Simulation summary

optB88-vdW//r²SCAN+rVV10 gives tricarbonyl(trimethylenemethane)ruthenium adsorbed on a full inhibitor layer of butanethiol (bound by BuSH → C4H9S* + H*; 0.8 per nm²) on bare a-HfO2 (simulation cell cross-section 1.19 nm²) (remark: not checked against measurements; one patch of a glass that a learned potential made) an energy of molecular adsorption, with negative values meaning bound of -1.22 eV.